Computed values

At the HSE06 level, O on N's site in h-BN in P63/mmc shows a nearest-neighbor O-B distance (charge state -1) of 1.42 Å and an oxygen displacement from the lattice site in the -1 charge state of 0.33 Å.